Calculations on Ni2AgSn (space group Ama2) (pressurized to 4 GPa) with r2SCAN yield a N(E) within ~0.2 eV of E_F of 0.590 states/eV per atom.